Calculated properties

When Ni₂Co₃Si₁₀ (space group C2/m, no. 12) is calculated with PBEsol, the volume is 12.6 Å³/atom. When Ge₆SiC (space group P3m1, no. 156) is calculated with PBEsol, the volume is 19.7 Å³/atom.